First-principles data

Task: estimate the r2SCAN on HSE06 geometries result for a nearest-neighbor H<sub>i</sub>–B<sub>Si</sub> pair in sinoite (Si<sub>2</sub>N<sub>2</sub>O) (charge +1, spin 1/2, about C1 symmetry, nucleus: Si with 1 O at 1.61 Å and 3 N at 1.69 to 1.80 Å, 1.8 Å from the atom with the most spin).
Answer: net spin on the atom (in its Voronoi cell) -0.005 electrons